one-shot HSE06 on r2SCAN+rVV10 orbitals and geometries run on a free-standing (111) film of 5 cation layers cut from monoclinic (P21/c) Hf0.5Zr0.5O2, Hf and Zr in alternate planes, with 3 NH3 taken up on each face per 49 Å² cell (remark: not checked against measurements; sensitive to the arrangement of H; the k-mesh can miss a band edge) finished: electron affinity from the bulk band edge for the surface with the higher vacuum level = 0.38 eV, electron affinity E_vac − EC (bulk EC, lower of the two faces' vacuum levels) = -0.22 eV
r2SCAN+rVV10 run on freestanding (001)-oriented ZrO2 thin film 6 cation layers thick, cut from the ferroelectric orthorhombic Pca2_1 phase, polar axis [001], (1×2) surface cell of 53 Å² with 1 × (OH⁻ adsorbed on the P+ surface, H⁺ on the P− surface) (remark: not checked against measurements; sensitive to the arrangement of H; the k-mesh can miss a band edge) finished: electron affinity from the bulk CBM at the positive polar surface = 3.84 eV, bulk-based EA of the negatively polarized surface = 2.63 eV